First-principles data

Compound & Symmetry & System & Theory & Remark & Result \\
\hline
GaN (hexagonal, P63mc) with 2.78% Bi occupancy on the N site (1.2×10²¹ cm⁻³) & - & neutral dopants in a periodic supercell, undoped r2SCAN lattice parameters, without SOC & DFT-r2SCAN & the same calculation in HSE06 missed its lab check; other states lie between the host-like edges & computed bandgap shift upon doping, measured between the host-like band edges 0.161 eV \\
hafnium zirconate & Pc & nearest-neighbor Ti$_{Hf}$–Mg$_{Hf}$ pair, ordered alloy, lowest-energy configuration for each charge state & DFT-r2SCAN & the pair may not be bound; the supercell may bias an open shell's anisotropy; not checked against measurements & lowest eigenvalue of the elastic dipole tensor in charge state -3, with the Fermi level at the VBM (positive for lattice expansion) -2.2 eV; P$_{2}$ (principal elastic dipole components ordered P$_{1}$ ≤ P$_{2}$ ≤ P$_{3}$, positive = expansive), q = -3, E$_{F}$ = E$_{VBM}$ 6.9 eV; maximum eigenvalue of the elastic dipole tensor P$_{ij}$ for q = -3 and E$_{F}$ = E$_{VBM}$ (positive = expansive) 7.9 eV \\
polar Pca2₁ Hf$_{0.5}$Zr$_{0.5}$O$_{2}$ containing Sc on 12.5% of cation sites together with compensating O-site vacancies on 3.12% of O sites & - & epitaxial constraint: polar phase (111), biaxial strain -2%, orientation of lowest energy for this phase, 1 SQS, Hf$_{14}$Zr$_{14}$Sc$_{4}$O$_{62}$ & r2SCAN+rVV10 & not checked against measurements; the best-oriented polar phase is strongly distorted & shortest lattice parameter of the pseudocubic cell 5.032 angstrom; length of the middle pseudocubic axis 5.059 angstrom; pseudocubic long-axis length 5.163 angstrom \\
Si$_{4}$O$_{5}$N$_{2}$/Si(001) & - & Si dangling bond (backed by three Si, a centre of the Pb family) near the interface, 0.9 Å into the Si from interface 1, total charge -1, reaction: Si-H → bare Si + H in a nearby bond & DFT-HSE06 & one path at one site in one model; an end point may not be fully relaxed; the path dips below its end; the products have a lower arrangement; this method missed its lab check & energy of the final state relative to the neutral passivated site alone and an electron at the conduction edge of Si 2.41 eV \\
Zr substitution for Hf at the (011) twin boundary in m-HfO$_{2}$ & - & charge state 0, one solute atom per 1.13 nm² & DFT-PBEsol & not checked against measurements & energy of the solute at its most stable segregation site minus that on a substitutional site in bulk HfO$_{2}$ -0.07 eV \\
the reaction SiH2I2* → SiH2I* + I* on Si-terminated CoSi2(111) precovered with 3.6 CO per nm² & - & 1.12 nm² cell & harmonic transition-state theory on optB88-vdW//rev-vdW-DF2 & the same calculation in rev-vdW-DF2 missed its lab check on clean surfaces' barriers & log10 k$_{fwd}$ (s⁻¹) at 200 °C 7.3; log10 k$_{fwd}$ (s⁻¹) at 300 °C 8.1; log10 k$_{fwd}$ (s⁻¹) at 400 °C 8.7; log10 of the reverse reaction rate per site in s⁻¹ at unit coverages and 300 °C 3.8 \\
clean AlN(10-10) slab & - & N atom (in C9H24HfN3; bonded to 2 C and Hf) of reacted Hf(NEtMe)4 (split into C9H24HfN3 (on Al and N) and C3H8N (on Al)), areal coverage of 0.59 per square nanometer & r2SCAN ΔSCF on r2SCAN+rVV10 geometries & not checked against measurements; other products may be lower & N 1s core-level shift relative to N bonded to 2 C and one Hf in gas-phase Hf(NEtMe)4 0.14 eV; initial-state N 1s binding energy shift with respect to N bound to 2 C and Hf in gaseous TEMAH 1.12 eV; final-state term ΔE$_{final}$ of the N 1s binding-energy shift from N with 2 C and one Hf as nearest neighbours in Hf(NEtMe)4 vapour -0.98 eV \\
pristine Au(111) & - & ordered monolayer of the carboxylic acid C13H23F3O2 (R-COOH → RCOO* + ½ H2, R = 12,12,12-trifluorododecyl), areal density 3.43 nm⁻², 1-molecule supercell & r2SCAN+rVV10 on rev-vdW-DF2 geometries & this kind of calculation missed its lab check; such changes were mostly too negative; without the herringbone reconstruction & work function shift relative to the uncoated surface 0.16 eV \\
hexagonal lanthanum sesquioxide & - & nearest-neighbor O$_{i}$–Y$_{La}$ pair, charge -1, spin 1/2, about Cs symmetry, nucleus: La with 7 O at 2.38 to 2.84 Å, 3.55 Å from the atom with the most spin, mean of 2 alike & PBEsol on HSE06 geometries & this charge is never the stable one & atomic spin population (Voronoi partitioning) -0.001 electrons \\
gaseous Hf(CF3)Cl3 & - & name: trichloro(trifluoromethyl)hafnium & binary-encounter-Bethe (BEB) theory on G0W0 levels//ωB97X-D3(BJ) & not checked against measurements & maximum total ionisation cross section by electron impact 18.2 Å²; peak position of the electron-impact ionization cross section 83 eV \\
(111)-oriented germanium in which every top surface atom carries one H atom & - & etch step (*Ge)2GeF2 + HCl(g) → (*Ge)GeClF2 + *GeH (HCl breaking the Ge-Ge back bond; once the site has reacted with 1 HF), A$_{cell}$ = 1.25 nm² & r2SCAN+rVV10 & - & change in zero-point energy from the adsorbed reactant to the transition state -0.10 eV; ZPE(TS) − ZPE(separated reactants) -0.06 eV; zero-point energy correction to the adsorption energy prior to reaction 0.05 eV; ΔE$_{ZPE}$ for forming the product from the separated reactants 0.04 eV \\
As in place of one Ti atom 4.2 Å below the Si-terminated C49-TiSi2(021) surface & - & axes a < c < b & rev-vdW-DF2 & this method missed its lab check on pure metals; the real surface would probably be partly covered by its own adatoms; reference state: metastable, as a structure with a displaced host atom lies lower & energy change on moving the impurity to this site from an equivalent site 4.5 Å below the surface 0.22 eV \\
AlH(CH$_{3}$)F* dissociation into AlHF* and CH$_{3}$* on the Al/Ru-terminated RuAl(110) surface & - & - & harmonic transition-state theory on r2SCAN+rVV10//rev-vdW-DF2 & the same calculation in rev-vdW-DF2 missed its lab check on barriers; only an estimate, as no saddle converged; the slab's lower magnetic state isn't used & log10 k$_{fwd}$ (s⁻¹) at 200 °C 11.8; log10 k$_{fwd}$ (s⁻¹) at 300 °C 11.9; log10 k$_{fwd}$ (s⁻¹) at 400 °C 12.0; log10 of the reverse reaction rate per site in s⁻¹ at unit coverages and 300 °C 9.1; log10 of the reactive uptake coefficient per gas-surface collision at T = 300 °C 0.0 \\
cubic red copper oxide & Pn-3m & nearest-neighbor H$_{i}$–V$_{O}$ pair, charge -1, C2v symmetry, local vibrational mode: the highest of 2 & DFT-r2SCAN & - & ν$_{harm}$ 1217 cm-1; harmonic wavenumber for a supercell of 72 lattice sites with single-k-point sampling 1262 cm-1; harmonic frequency with the defect's H replaced by D 871 cm-1 \\
polar Pca2₁ HfO$_{2}$ containing Sr on 6.25% of cation sites together with compensating O-site vacancies on 3.12% of O sites & - & (001) layer under equibiaxial strain of 0%, one Hf$_{30}$Sr$_{2}$O$_{62}$ special quasi-random cell, domain-wall-free polarization reversal through the tetragonal phase & DFT-PBEsol & the same calculation in r2SCAN+rVV10 missed its lab check; the tetragonal structure is distorted; real films switch at far lower fields & intrinsic coercive field for forward switching, from the steepest slope of the energy path 13.8 MV/cm; intrinsic coercive field for backward switching, from the steepest slope of the energy path 6.4 MV/cm \\
V_O defect in the interface region of GeO$_{2}$ on Ge(001) & - & 1.9 Å into the amorphous GeO2 from interface 1, total charge 0, reaction: Ge-Ge + HF → Ge-F + H-Ge & DFT-r2SCAN & one path at one site in one model; an end point may not be fully relaxed; the products have a lower arrangement; only H's modes are counted; not checked against measurements & ΔZPE of the forward barrier for H -0.163 eV; zero-point vibrational energy (ZPVE) correction to the forward barrier height, deuterium case -0.115 eV; zero-point contribution to the barrier of the back reaction with hydrogen -0.102 eV; zero-point contribution to the barrier of the back reaction with deuterium -0.072 eV; ZPE correction to the reaction energy (H) -0.061 eV; ZPE correction to the reaction energy (D) -0.043 eV \\